(010)-oriented Hf2 In3 Zr1 surface in Cmmm, orthorhombic, 19.7 Å film by DFT (r2SCAN) => work function 3.95 eV
Mn1 S2, freestanding sheet by DFT (PBEsol) => work function 5.68 eV
(101)-oriented Ba3 O6 Ti2 surface in I4/mmm, tetragonal, 11.7 Å film by HSEsol => work function 1.99 eV
(100)-oriented Ni3 Pt4 Sn1 surface in I4/mmm, tetragonal, 7.8 Å film by hybrid DFT (HSE06) (remark: doubtful) => work function 4.74 eV
(110)-oriented Co5 Mn1 Ti4 surface in P4/mmm, tetragonal, 6.2 Å film by DFT (r2SCAN) (remark: doubtful) => work function 4.41 eV
(110)-oriented Ga1 In1 Pd2 surface in P4/mmm, tetragonal, 6.5 Å film by MVS => work function 4.59 eV
Cl1 Eu1 O3 Ti1, film, in (100) orientation,, about 9 Å thick, with Se for the outermost O by DFT (r2SCAN) => work function 6.44 eV
Si2 Te3 in P$\bar{3}$1m, trigonal, freestanding sheet, 3 layers by DFT (r2SCAN) => work function 4.69 eV
Nb2Mo3 in R-3m, (10-11) surface, 11.2 Å film by hybrid DFT (HSE06) => work function 3.30 eV
La2Co2Ge2N in C2/m, (010) surface, 3.9 Å film by DFT (PBEsol) => work function 3.58 eV
C1 Ga2 Ta4, film, in (100) orientation,, about 7 Å thick (on the ordered crystal's own axes) by DFT (r2SCAN) => work function 4.41 eV
(110)-oriented Ag1 Mn1 Zn1 surface in P4/nmm, tetragonal, 5.9 Å film by optPBE-vdW => work function 4.67 eV
(010)-oriented In3 Mg1 Sn2 surface in Cmmm, orthorhombic, 14.3 Å film by optB88-vdW => work function 4.23 eV
(11$\bar{2}$0)-oriented NiAs-type NbS surface in P6$_{3}$/mmc, hexagonal, 9.8 Å film by DFT (r2SCAN) => work function 3.94 eV
In3 Se4, neutral vacancy on the selenium sublattice (V$_\text{Se}$) (6-fold site) in a sheet, 28-atom cell by rev-vdW-DF2 (remark: doubtful) => work function 5.20 eV
(10$\bar{1}$0)-oriented C1 Mo2 surface in P$\bar{3}$1m, trigonal, 9.0 Å film by DFT (r2SCAN) => work function 4.47 eV [experiment: C1 Mo2 (phase not stated): work function = 4.74 eV]
MoPd2 in Cmcm, (100) surface, 4.1 Å film by DFT (r2SCAN) => work function 5.19 eV
(101)-oriented As2 Ba1 Sc2 surface in I4/mmm, tetragonal, 4.2 Å film by SCAN+rVV10 => work function 3.10 eV
(110)-oriented Nb1 Ru1 Ta2 surface in Fm$\bar{3}$m, cubic, 13.5 Å film by DFT (r2SCAN) => work function 4.49 eV
Ge2 S3 Te1, freestanding sheet by hybrid DFT (HSE06) => work function 5.25 eV
(11$\bar{2}$0)-oriented C1 N2 Nb2 W1 surface in P$\bar{6}$m2, hexagonal, 5.9 Å film by DFT (PBEsol) => work function 4.26 eV
(001)-oriented Ta5 Ti1 W6 surface in Immm, orthorhombic, 6.8 Å film by hybrid DFT (HSE06) => work function 4.99 eV
(010)-oriented Co5 Ir1 Sc6 surface in Cmmm, orthorhombic, 6.6 Å film by DFT (PBEsol) => work function 4.02 eV
(10$\bar{1}$0)-oriented Ba2 In1 Pt4 Sn1 surface in P$\bar{3}$m1, trigonal, 4.0 Å film by TM => work function 2.51 eV
(010)-oriented Al1 As1 Ga1 Sb1 surface in Cm, monoclinic, 5.3 Å film by MS1 => work function 4.40 eV
(001)-oriented Pt1 Ta8 surface in Fmmm, orthorhombic, 20.5 Å film by r²SCAN+SOC => work function 4.80 eV
Ba2Sr3Pd in Immm, (010) surface, 11.9 Å film by hybrid DFT (HSE06) => work function 2.46 eV
(010)-oriented Mo3 Nb1 Ti2 surface in Amm2, orthorhombic, 8.7 Å film by DFT (r2SCAN) => work function 4.37 eV
(10$\bar{1}$1)-oriented In2 N1 Ti2 surface in R$\bar{3}$m, rhombohedral, 8.1 Å film by DFT (PBEsol) => work function 3.56 eV
(100)-oriented P1 Si1 Ta1 surface in P4/nmm, tetragonal, 10.2 Å film by DFT (r2SCAN) => work function 4.63 eV
HfRuNiSi2 in I-4m2, (100) surface, 3.8 Å film by r²SCAN+rVV10 => work function 4.44 eV
Hf2 Se5 Te3 Ti2 in Pm, monoclinic, freestanding sheet, 1 layer by r²SCAN+D3(BJ) => work function 5.08 eV